Simulation summary

Calculations on ScZrRuFe (space group F-43m, no. 216) with DFT-HSE06 (remark: doubtful: it includes the strain energy of another functional's geometry) yield a formation energy from the elements of -0.28 eV atom⁻¹.

With DFT-PBEsol, we obtain for a neutral vacancy on the iridium sublattice (VIr) (10-fold site) in TiIrGe (space group P-62c, no. 190) (36-site supercell, all Δμ = 0 relative to the elemental phases) a formation energy E_f of 2.50 eV.

With DFT-r2SCAN, we obtain for a (100)-oriented In4PAs3 surface (space group Pmn2_1, no. 31) (t_film = 10.7 Å) a calculated VBM–CBM gap of 1.07 eV.

Calculations on the (110) surface of NbRhSb (space group F-43m) (10.9 Å film) with DFT-r2SCAN yield a mean NN distance of 2.596 angstrom, an extent of the slab's atomic coordinates along the surface normal of 9.137 angstrom and a separation of the closest pair of atoms of 2.461 angstrom.

Calculations on karelianite (vanadium(III) oxide) with PBEsol+DMFT yield a largest paramagnetic-state d-shell local moment at long times of 1.632 μB and a maximum equal-time d-shell moment of 2.062 μB.

With DFT-HSE06, we obtain for silicon on the phosphorus site (SiP) in yavapaiite-type SrGeP2O8 (space group C2/m, no. 12) (1 out of 8) a calculated largest energy gap near the Fermi level of 4.421 eV, a calculated gap between the highest occupied and lowest unoccupied levels of 2.019 eV, a total magnetic moment per cell of 1 μB and a largest atomic spin magnetic moment of 0.705 μB.

With DFT-r2SCAN, we obtain for a (100)-oriented FeCoPt4Ni2 surface (space group I4/mmm, no. 139) (t_film = 7.6 Å) an electronic density of states near the Fermi level (within about 0.2 eV) of 0.881 states/eV per atom, an electron spin polarization in an energy window around EF of -49.19 % and a largest atomic spin magnetic moment of 3.459 μB.

Calculations on gallium on the aluminum site (GaAl) (site 2 of 7) in InAl7As8 (space group R3m, no. 160) (1 out of 21) with DFT-HSE06 (remark: doubtful: it includes the strain energy of another functional's geometry) yield a substitution energy E_sub of 0.36 eV.

Calculations on YIr3B2 (space group P6/mmm, no. 191) with BEEF-vdW yield an elastic tensor component C33 of 346.2 GPa, an elastic tensor component C44 of 123.0 GPa, a Hill-averaged Poisson ratio of 0.271, a longitudinal sound speed in the polycrystalline material of 5.452 km s⁻¹, a polycrystalline shear wave velocity of 3.055 km s⁻¹ and a Debye temperature from elastic constants of 423.6 K.

Calculations on a (0001)-oriented Mg2Ga surface (space group P6_3/mmc, no. 194) (t_film = 14.4 Å) with DFT-r2SCAN yield a vacuum work function of 3.86 eV.

With r2SCAN+rVV10, we obtain for lead on the silver site (PbAg) in RbKAg2Te2 (space group P-3m1, no. 164) (1 out of 8) a substitution energy E_sub of 1.21 eV.

With DFT-HSE06, we obtain for CuAgB2F10 (space group P4, no. 75) a calculated VBM–CBM gap of 0.00 eV.

With DFT-r2SCAN, we obtain for a (100)-oriented Cu5Ge surface (space group C2/m, no. 12) (t_film = 7.6 Å) a mean NN distance of 2.432 angstrom, an extent of the slab's atomic coordinates along the surface normal of 6.096 angstrom and a separation of the closest pair of atoms of 2.409 angstrom.

Calculations on a 2D slab of Bi2Sb2S3Se3 (space group Pmc2_1, no. 26) (1 layer thick) with r2SCAN+D3(BJ)+SOC (remark: doubtful: this method may have relaxed the cell to another structure than the given one) yield a hole eff. mass (directional harmonic avg.) of 0.719 m_0.

With DFT-PBEsol, we obtain for a neutral germanium-on-silicon antisite defect (GeSi) (site 1 of 8) in SnGe5Si8 (space group R3m, no. 160) (42-site supercell, all Δμ = 0 relative to the elemental phases) a formation energy E_f of -0.03 eV.

With DFT-r2SCAN, we obtain for Ba2Ag3Sn5 (space group C222, no. 21) a lattice parameter a of 7.155 angstrom, a lattice parameter b of 7.345 angstrom and a lattice parameter c of 10.98 angstrom.